TASK gives an O-vacancy defect close to the Al2O3 (amorphous)/ZnO(11-20) heterointerface (z = 0.5 Å into ZnO, with z = 0 at interface 1, site surrounded by 1 Al and 3 Zn nearest neighbours) (remark: one site in one model; the same calculation in HSE06 missed its lab check) a thermodynamic charge transition level ε(+2/0) referenced to the ZnO valence band maximum of 1.19 eV.